DFT results

## ZrO2 in the tetragonal P42/nmc structure with Al replacing 6.25% of the cations, charge-balanced by vacancies on 1.56% of the O sites, lattice-matched to the polar phase's (001) plane under -1% biaxial strain, own minimum-energy orientation, cation disorder from a single Zr30Al2O63 SQS
r²SCAN results
remark: the same calculation in r2SCAN+rVV10 missed its lab check
mean static permittivity (at fixed strain): 41.6
static permittivity normal to the film (at fixed strain, with its fourfold axis in the film's plane): 54.2
lowest principal static permittivity (at fixed strain): 18.9
middle principal static permittivity (at fixed strain): 51.1
highest principal static permittivity (at fixed strain): 54.8

## anion-doped polar o-HfO2 with 3.12% of the anion sites occupied by N and 1.56% of the O sites vacant as charge compensation, (111)-oriented film, -2% biaxial strain, Hf32O61N2 supercell
PBEsol results
remark: not checked against measurements
mean static permittivity (at fixed strain): 21.2
static permittivity normal to the film (at fixed strain): 22.6
mean optical permittivity: 5.23
static permittivity along the long axis a (at fixed strain): 19.1
static permittivity along b (at fixed strain): 22.5
static permittivity along the polar axis c (at fixed strain): 22.1

## polar orthorhombic (Pca21) HfO2 with N on 3.12% of the anion sites and F on 3.12% of the anion sites, Hf32O60N2F2 cell at its equilibrium lattice parameters
PBEsol results
mean static permittivity (at fixed strain): 22.0
static permittivity along the long axis a (at fixed strain): 19.9
static permittivity along b (at fixed strain): 23.5
static permittivity along the polar axis c (at fixed strain): 22.7

## rutile TiO2, (001) film clamped to the lattice of IrO2, space group P42/mnm, the ideal rutile cell's axes a ≤ b, single domain at 0 K and fixed strain
PBEsol results
remark: the same calculation in r2SCAN+rVV10 missed its lab check; undoped rutile TiO2 comes out much too soft
mean static permittivity: 269
static permittivity normal to the film: 395
static permittivity along a: 205
static permittivity along b: 205
static permittivity along c: 395

## tetragonal (P42/nmc) HfO2 with Sn on 6.25% of the cation sites, clamped to the polar phase's (001) plane at -2% biaxial strain, in its own lowest orientation, one quasi-random Hf30Sn2O64 cell
r2SCAN+rVV10 results
remark: this method missed its lab check; the tetragonal cell is distorted, and is tetragonal only on average
mean static permittivity (at fixed strain): 30.0
static permittivity normal to the film (at fixed strain, with its fourfold axis along the film's normal): 16.8
lowest principal static permittivity (at fixed strain): 16.8
middle principal static permittivity (at fixed strain): 33.2
highest principal static permittivity (at fixed strain): 40.1

## polar Pca2₁ phase of ZrO2 with 12.5 cat.% Tm and compensating vacancies on 3.12% of O sites, fully relaxed, single Zr28Tm4O62 SQS
HSE06 results
remark: the polar phase is strongly distorted
mean static permittivity (at fixed strain): 30.6
static permittivity along the long axis a (at fixed strain): 25.3
static permittivity along b (at fixed strain): 27.7
static permittivity along the polar axis c (at fixed strain): 38.7

## monoclinic (P21/c) HfO2 with Mg on 3.12% of the cation sites and compensating vacancies on 1.56% of the O sites, clamped to the polar phase's (111) plane at 0% biaxial strain, in its own lowest orientation, one quasi-random Hf31MgO63 cell
PBEsol results
remark: not checked against measurements; the monoclinic phase is strongly distorted
mean static permittivity (at fixed strain): 25.2
static permittivity normal to the film (at fixed strain, with its long axis at about 55° to the film's normal, its twofold axis at about 55° to the film's normal and the normal within its acute angle): 20.8
mean optical permittivity: 4.87
lowest principal static permittivity (at fixed strain): 16.0
middle principal static permittivity (at fixed strain): 22.6
highest principal static permittivity (at fixed strain): 37.1

## vacancy-compensated Ga-doped Hf0.5Zr0.5O2 (monoclinic, P21/c) with 12.5% Ga on cation sites and 3.12% vacancies on O sites, lattice-matched to the polar phase's (001) plane under -2% biaxial strain, own minimum-energy orientation, cation disorder from a single Hf14Zr14Ga4O62 SQS
r²SCAN results
remark: not checked against measurements
mean static permittivity (at fixed strain): 17.6
static permittivity normal to the film (at fixed strain, with its long axis along the film's normal and its twofold axis in the film's plane): 15.8
mean optical permittivity: 4.60
lowest principal static permittivity (at fixed strain): 15.4
middle principal static permittivity (at fixed strain): 18.4
highest principal static permittivity (at fixed strain): 19.0

## tetragonal (P42/nmc) HfO2 with Ce on 6.25% of the cation sites, clamped to the polar phase's (001) plane at -3% biaxial strain, in its own lowest orientation, one quasi-random Hf30Ce2O64 cell
LDA results
remark: the same calculation in r2SCAN+rVV10 missed its lab check; functionals disagree widely
mean static permittivity (at fixed strain): 40.7
static permittivity normal to the film (at fixed strain, with its fourfold axis along the film's normal): 19.0
lowest principal static permittivity (at fixed strain): 19.0
middle principal static permittivity (at fixed strain): 44.6
highest principal static permittivity (at fixed strain): 58.4

## monoclinic Hf0.5Zr0.5O2, space group P21/c, with Ce substituted on 6.25% of the cation sublattice, lattice-matched to the polar phase's (001) plane under +2% biaxial strain, own minimum-energy orientation, cation disorder from a single Hf15Zr15Ce2O64 SQS
r²SCAN results
remark: not checked against measurements
mean static permittivity (at fixed strain): 19.8
static permittivity normal to the film (at fixed strain, with its long axis in the film's plane and its twofold axis in the film's plane): 22.3
mean optical permittivity: 4.81
lowest principal static permittivity (at fixed strain): 16.8
middle principal static permittivity (at fixed strain): 20.1
highest principal static permittivity (at fixed strain): 22.4

## rutile-phase TiO2 doped substitutionally with 1 Pb in place of Ti and interstitially with 2 H per 8 formula units, clamped single-domain crystal at 0 K, lowest-energy atomic arrangement found, optimized at zero stress, space group Cm, referred to ideal rutile axes a ≤ b
LDA results
remark: the same calculation in r2SCAN+rVV10 missed its lab check; undoped rutile TiO2 comes out much too soft
mean static permittivity: 46.8
static permittivity along a: 41.9
static permittivity along b: 51.8
static permittivity along c: 46.6

## polar Pca2₁ phase of Hf0.5Zr0.5O2 with 3.12 cat.% Be and compensating vacancies on 1.56% of O sites, (111) growth plane, 0% biaxial strain, disorder represented by a single quasi-random Zr16Hf15BeO63 supercell
r²SCAN results
remark: not checked against measurements
mean static permittivity (at fixed strain): 23.3
static permittivity normal to the film (at fixed strain): 23.9
mean optical permittivity: 4.78
static permittivity along the long axis a (at fixed strain): 19.9
static permittivity along b (at fixed strain): 25.2
static permittivity along the polar axis c (at fixed strain): 24.9

## a (110) superlattice of rutile TiO2 and HfO2, 2 and 1 cation planes in turn, stress-free, space group P-1, the ideal rutile cell's axes a ≤ b, single domain at 0 K and fixed strain
LDA results
remark: the same calculation in r2SCAN+rVV10 missed its lab check; the rutile cell can't hold a distortion that may lower it; undoped rutile TiO2 comes out much too soft
mean static permittivity: 86.2
static permittivity normal to the layers: 66.4
static permittivity along a: 50.7
static permittivity along b: 53.7
static permittivity along c: 154

## ZrO2:Ce (Pca2₁, Ce on 6.25% of cation sites), (111) growth plane, 0% biaxial strain, disorder represented by a single quasi-random Zr30Ce2O64 supercell
PBEsol results
remark: not checked against measurements
mean static permittivity (at fixed strain): 27.9
static permittivity normal to the film (at fixed strain): 28.0
mean optical permittivity: 5.68
static permittivity along the long axis a (at fixed strain): 23.7
static permittivity along b (at fixed strain): 30.1
static permittivity along the polar axis c (at fixed strain): 29.7

## HfO2 with the monoclinic P21/c crystal structure, on a (111) polar-phase template at 0% epitaxial strain, each phase in its own minimum-energy orientation
r²SCAN results
remark: not checked against measurements; the monoclinic phase is strongly distorted
mean static permittivity (at fixed strain): 25.4
static permittivity normal to the film (at fixed strain, with its long axis at about 55° to the film's normal, its twofold axis at about 55° to the film's normal and the normal within its acute angle): 20.7
mean optical permittivity: 4.53
lowest principal static permittivity (at fixed strain): 15.3
middle principal static permittivity (at fixed strain): 23.2
highest principal static permittivity (at fixed strain): 37.8

## Hf0.5Zr0.5O2 in the tetragonal P42/nmc structure with Y replacing 12.5% of the cations, charge-balanced by vacancies on 3.12% of the O sites, lattice-matched to the polar phase's (111) plane under 0% biaxial strain, own minimum-energy orientation, cation disorder from a single Hf14Zr14Y4O62 SQS
r²SCAN results
remark: the same calculation in r2SCAN+rVV10 missed its lab check; the tetragonal cell is distorted, and is tetragonal only on average
mean static permittivity (at fixed strain): 27.8
static permittivity normal to the film (at fixed strain, with its fourfold axis at about 55° to the film's normal): 27.0
lowest principal static permittivity (at fixed strain): 26.7
middle principal static permittivity (at fixed strain): 27.0
highest principal static permittivity (at fixed strain): 29.7

## rock-salt-structured MgO with Mg-site Ba substitution (2 in 16 f.u.), one quasi-random cell, stress-free, space group Fmm2, pseudocubic axes a ≤ b ≤ c, single domain at 0 K and fixed strain
PBEsol results
remark: the same calculation in r2SCAN+rVV10 missed its lab check; the rock-salt cell is partly reconstructed; r2SCAN+rVV10 misses the rise in permittivity seen in real (Be,Mg)O films
mean static permittivity: 12.4
static permittivity along a: 10.6
static permittivity along b: 13.3
static permittivity along c: 13.3

## Ga- and Ta-codoped o-Hf0.5Zr0.5O2 (Pca2₁), Ga at 6.25% and Ta at 6.25% of the cation sublattice, fully relaxed, single Hf14Zr14Ga2Ta2O64 SQS
r²SCAN results
mean static permittivity (at fixed strain): 24.7
static permittivity along the long axis a (at fixed strain): 20.4
static permittivity along b (at fixed strain): 27.4
static permittivity along the polar axis c (at fixed strain): 26.4

## monoclinic Hf0.5Zr0.5O2, space group P21/c, with Te substituted on 12.5% of the cation sublattice, fully relaxed, single Hf14Zr14Te4O64 SQS
r²SCAN results
mean static permittivity (at fixed strain): 22.9
lowest principal static permittivity (at fixed strain): 19.0
middle principal static permittivity (at fixed strain): 23.5
highest principal static permittivity (at fixed strain): 26.1

## monoclinic (P21/c) HfO2 with Ga on 12.5% of the cation sites and Ta on 12.5% of the cation sites, stress-free, one quasi-random Hf24Ga4Ta4O64 cell
r²SCAN results
mean static permittivity (at fixed strain): 19.4
lowest principal static permittivity (at fixed strain): 16.3
middle principal static permittivity (at fixed strain): 20.0
highest principal static permittivity (at fixed strain): 21.9

## P42/nmc-phase ZrO2 with 3.12% Al and 3.12% Ga cation substitution, compensated by vacancies on 1.56% of the O sites, fully relaxed, single Zr30AlGaO63 SQS
PBEsol results
remark: the same calculation in r2SCAN+rVV10 missed its lab check
mean static permittivity (at fixed strain): 44.4
lowest principal static permittivity (at fixed strain): 20.6
middle principal static permittivity (at fixed strain): 51.2
highest principal static permittivity (at fixed strain): 61.5

## Hf0.5Zr0.5O2 in the tetragonal P42/nmc structure with Mn replacing 9.38% of the cations, charge-balanced by vacancies on 4.69% of the O sites, fully relaxed, single Zr15Hf14Mn3O61 SQS
r²SCAN results
remark: the same calculation in r2SCAN+rVV10 missed its lab check; the tetragonal cell is distorted, and is tetragonal only on average; linear only in small fields
mean static permittivity (at fixed strain): 35.5
lowest principal static permittivity (at fixed strain): 26.2
middle principal static permittivity (at fixed strain): 30.7
highest principal static permittivity (at fixed strain): 49.6

## anatase polymorph of TiO2 with substitution of 1 Ti by Be and 2 O by F in every 8 formula units, lowest-energy configuration in the search, zero-stress geometry, symmetry P1, a ≤ b along the parent anatase axes, single-domain crystal at constant strain, 0 K
LDA results
remark: the same calculation in r2SCAN+rVV10 missed its lab check; the cell is polar, so this may be a frozen ferroelectric's response
mean static permittivity: 33.8
static permittivity along a: 43.2
static permittivity along b: 36.0
static permittivity along c: 22.1

## Al-doped rutile TiO2 with 2 Al replacing Ti and 1 O vacancy per 8 formula units, +1% biaxially strained (100) film, most stable arrangement identified, space group P1, axes as in ideal rutile, single-domain state at constant strain and 0 K
r2SCAN+rVV10 with PBEsol's Born charges and ε∞ results
remark: this method missed its lab check; undoped rutile TiO2 comes out much too soft
mean static permittivity: 45.2
static permittivity normal to the film: 28.5
static permittivity along a: 28.6
static permittivity along b: 30.0
static permittivity along c: 76.9